HSE06 predicts that LiNaSO₄ (I4̄) has an electron effective mass of 0.61 electron masses.
r2SCAN-L predicts that MgZn₄Se₃Te₂ (Cm) has an electron effective mass of 0.14 electron masses.
LDA gives CaSnO₂S (P4mm) an electron effective mass of 0.15 electron masses.
r2SCAN gives KN₃ (potassium azide) (P4/mmm) an electron effective mass of 0.71 electron masses.
WC gives Al3BN2P2 (P-4m2) (remark: doubtful: the gap is so narrow that the bands may be inverted) an electron effective mass of 0.37 electron masses.
rev-vdW-DF2 gives Bi2O2BrI (P4mm) an electron effective mass of 0.38 electron masses.
r2SCAN gives Na2ZnSiTe4 (I-4) an electron effective mass of 1.31 electron masses.
optB88-vdW predicts that Ti₂Ru₃Sb₂ (R3m) has an electron effective mass of 0.67 electron masses.
r2SCAN predicts that RbAu₃Te₂ (P3̄m1) (remark: doubtful: two programs disagree under PBEsol) has an electron effective mass of 0.72 electron masses.
PBEsol predicts that Na₂CdGeTe₂Se₂ (C2) has an electron effective mass of 0.13 electron masses.
r2SCAN predicts that CsPbSbBr₆ (P312) has an electron effective mass of 0.73 electron masses.
PBEsol gives MgCd2HgS4 (Pm) an electron effective mass of 0.14 electron masses.
PBEsol gives TiRhAs (F4̄3m) an electron effective mass of 0.59 electron masses.
HSE12s predicts that SrSnNb₂O₈ (C2/m) has an electron effective mass of 0.90 electron masses.
r2SCAN predicts that Ba₇SrO₈ (P6̄m2) has an electron effective mass of 0.59 electron masses.
LDA predicts that BaCdCO3F2 (P63/m) has an electron effective mass of 0.51 electron masses.